Sr2CrSnO6 [No. 123] / r2SCAN+U / pressure coefficient of the band gap dE_g/dP: 2.6 meV/GPa / theoretical band-gap deformation potential dE_g/d ln V: -0.45 eV / theoretical volume deformation potential of the minimum direct band gap: -0.30 eV / d ln μ/d ln V of the magnetic moment μ: 0.56 / inverse volume compressibility: 175 GPa
WTe3O12 [No. 3] / r2SCAN / Bader volume averaged over W sites: 8.9 Å^3 / Bader volume averaged over Te sites: 8.7 Å^3 / Bader volume averaged over O sites: 14.8 Å^3
chalcopyrite AgGaSe2 [I-42d] / r2SCAN / bulk modulus B: 58 GPa; vs measured: bulk modulus = 59.8 GPa (chalcopyrite)
Sr7ZrN6 [No. 60] / HSE06 / theoretical direct gap E_g^dir: 1.95 eV / theoretical band gap including spin-orbit coupling: 1.94 eV
Na2Ag3Cd [No. 166] / r2SCAN / maximum ρλ over the transport axes: 21.1 ×10⁻¹⁶ Ω m²
Sr3AcMn2O8 [No. 38] / HSE06 / theoretical spin-resolved band gap (one channel): 4.34 eV
TlNdP4O12 [No. 14] / r2SCAN / valence-band separation E_v1 − E_v2: 0.00 eV
Rb2FeIF6 [No. 139] / r2SCAN+U / largest sphere-integrated spin magnetic moment: 4.01 Bohr magnetons
Ni14CuAs [No. 38] / r2SCAN / 4p-projected electron count per As site in the occupied bands: 3.8 / E_F-referenced center of mass of the occupied As 4p partial DOS: -5.91 eV
CaRh2PdB [No. 123] / r2SCAN / orbital-resolved DOS at E_F for Ca 3d (eV⁻¹ per Ca atom): 0.11 / orbital-resolved DOS at E_F for Rh 4d (eV⁻¹ per Rh atom): 1.15 / orbital-resolved DOS at E_F for Pd 4d (eV⁻¹ per Pd atom): 0.54 / orbital-resolved DOS at E_F for B 2p (eV⁻¹ per B atom): 0.12
ZnNiO2 [No. 166] / r2SCAN+U / in-plane (ab) hole effective mass: 1.2 mₑ / c-axis hole mass m_h,c: 6.3 mₑ
Ba2Cu2UTe5 [No. 12] / r2SCAN+rVV10 / conduction-band density-of-states effective mass: 3.9 mₑ / conduction-band effective DOS at 300 K: 2e+20 cm⁻³ / spacing of the two lowest conduction bands in the spin channel of the CBM: 0.35 eV / hole eff. mass: 0.79 mₑ / density of states effective mass of holes: 0.94 mₑ / VB effective density of states at 300 K: 2.3e+19 cm⁻³
ZnAs2 [No. 96] / r2SCAN / zinc electric field gradient (V_zz): -1.42 ×10²¹ V/m² / EFG asymmetry parameter η at the Zn site: 0.11 / abs(C_Q) for Zn: 4.19 MHz / maximum zinc nuclear quadrupole resonance (NQR) frequency: 1.25 MHz
Sc4Pt2In5 [No. 10] / r2SCAN / single-crystal elastic constant C46: 2.2 GPa
K2TlNpCl6 [P21/c] / r2SCAN+U / magnetic moment per atom: 0.40 μB per atom
Ti3FePd12 [P4/mmm] / r2SCAN (remark: metallic, and in good metals electrons carry most of the heat) / B/G ratio: 2.12 / P-wave velocity V_P: 5.50 km s⁻¹ / transverse elastic wave velocity v_t: 2.96 km s⁻¹ / average sound velocity: 3.30 km s⁻¹ / Debye temperature T_D: 402 K / minimum lattice thermal conductivity κ_min: 1.1 W/(m·K)
CuCrP2Se6 [No. 5] / r2SCAN+rVV10 / m_e*: 1.50 mₑ
NH4(H3PO4)(H2PO4) [P21/c] / r2SCAN+rVV10 / Bader volume averaged over N sites: 15.4 Å^3 / Bader volume averaged over H sites: 1.9 Å^3 / Bader volume averaged over P sites: 2.8 Å^3 / Bader volume averaged over O sites: 17.2 Å^3
Rh2SnSb [No. 26] / r2SCAN / 5s-projected electron count per Sb site in the occupied bands: 1.6 / E_F-referenced center of mass of the occupied Sb 5s partial DOS: -10.07 eV / 5p-projected electron count per Sb site in the occupied bands: 3.1 / E_F-referenced center of mass of the occupied Sb 5p partial DOS: -3.95 eV
Ta4Nb2Sn3C3 [No. 15] / r2SCAN / Bader volume averaged over Ta sites: 13.9 Å^3 / Bader volume averaged over Nb sites: 13.8 Å^3 / Bader volume averaged over Sn sites: 23.7 Å^3 / Bader volume averaged over C sites: 11.5 Å^3
BiSbTeO6 [No. 163] / r2SCAN shifted to the HSE06 gap / theoretical energy difference ΔE (absorption onset minus band gap): 0.09 eV / direct absorption edge (α = 10 μm⁻¹): 3.07 eV / optical absorption coefficient for vertical transitions at a wavelength of 589 nm: 0.00 per μm / theoretical maximum power conversion efficiency of a 0.5 μm thick solar cell from direct absorption: 13.3 %
Ba2CuMgMn2F14 [No. 2] / r2SCAN+U / single-crystal elastic constant C24: -0.5 GPa / single-crystal elastic constant C25: -2.6 GPa / single-crystal elastic constant C26: 7.9 GPa / single-crystal elastic constant C34: -6.0 GPa / single-crystal elastic constant C35: -2.9 GPa / single-crystal elastic constant C36: 7.9 GPa
V2W5Mo5 [No. 12] / r2SCAN / interband imaginary permittivity ε″ at 3 eV: 23 / interband imaginary permittivity ε″ at 5 eV: 23
CuV6O15 [No. 1] / HSE06 / theoretical electronic band gap: 0.88 eV
Sr3NiRu2O9 [No. 164] / HSE06 / max. abs. magnetic moment per Ni atom (within atomic spheres): 1.73 Bohr magnetons / max. abs. magnetic moment per Ru atom (within atomic spheres): 1.57 Bohr magnetons / max. abs. magnetic moment per O atom (within atomic spheres): 0.18 Bohr magnetons
Pr5As2O10Cl [No. 12] / r2SCAN / 5d-projected electron count per Pr site in the occupied bands: 1.2 / centroid of the occupied Pr 5d PDOS (E_VBM = 0): -2.64 eV / 4s-projected electron count per As site in the occupied bands: 1.3 / centroid of the occupied As 4s PDOS (E_VBM = 0): -6.86 eV / 4p-projected electron count per As site in the occupied bands: 1.8 / centroid of the occupied As 4p PDOS (E_VBM = 0): -3.77 eV
SrPd3P2 [No. 12] / r2SCAN / 4d-projected electron count per Pd site in the occupied bands: 9.3 / E_F-referenced center of mass of the occupied Pd 4d partial DOS: -3.49 eV / 3p-projected electron count per P site in the occupied bands: 3.8 / E_F-referenced center of mass of the occupied P 3p partial DOS: -4.28 eV
MgV2O2F8 [No. 12] / r2SCAN + SOC / VB spin splitting: 0.00 meV / k-linear spin-splitting coefficient of the valence band: 0.00 eV Å / conduction-band spin splitting Δ_c: 0.00 meV / conduction-band spin-splitting coefficient α: 0.00 eV Å
TlPbBiS3 [No. 11] / r2SCAN+rVV10 / abs(C_Q) for Bi: 27.1 MHz / maximum bismuth nuclear quadrupole resonance (NQR) frequency: 4.31 MHz
CaBiInCl6 [P-31c] / HSE06 / theoretical electronic band gap: 3.70 eV
ZnFeF5·2H2O [No. 74] / r2SCAN+U / conduction-band density-of-states effective mass: 43 mₑ / conduction-band effective DOS at 300 K: 7.1e+21 cm⁻³ / spacing of the two lowest conduction bands in the spin channel of the CBM: 0.00 eV / hole eff. mass: 3.2 mₑ / density of states effective mass of holes: 3.8 mₑ / VB effective density of states at 300 K: 1.8e+20 cm⁻³
C2H8Cl3CuN [No. 15] / r2SCAN+rVV10 / pressure coefficient of the band gap dE_g/dP: -1.4 meV/GPa / theoretical band-gap deformation potential dE_g/d ln V: 0.02 eV / theoretical volume deformation potential of the minimum direct band gap: 0.04 eV / d ln μ/d ln V of the magnetic moment μ: 0.02 / inverse volume compressibility: 14.3 GPa